Calculated properties

1. Ga2MnV3C2 in P-3m1, #164, P-3m1 configuration, 17% heteroatomic pairs: DFT (PBEsol) energy of formation -0.5 eV per atom
2. SnCd3Se2Te2 in R3m, #160: PET-MAD-S 1.6 (machine-learned potential) energy of formation -0.5 eV per atom